Simulation summary

formula; space group; functional; result
orthorhombic Ca2HfO4; Pbam; r2SCAN; "density 5.84 g/cm³; energy above competing phases 3 meV/atom; cohesive energy 6.65 eV/atom"
A15 Ti3Hg; -; r2SCAN; "density 8.25 g/cm³; energy above competing phases -55 meV/atom; states at Fermi level 0.83 per eV per atom"
tetragonal Zn2GeS4; I-42m; r2SCAN+rVV10; "density 3.78 g/cm³; energy above competing phases 2 meV/atom; cohesive energy 3.54 eV/atom"
trigonal Sn4SbTe7; P-3m1; r2SCAN+rVV10; "density 6.43 g/cm³; energy above competing phases 5 meV/atom; cohesive energy 3.07 eV/atom; states at Fermi level 0.45 per eV per atom"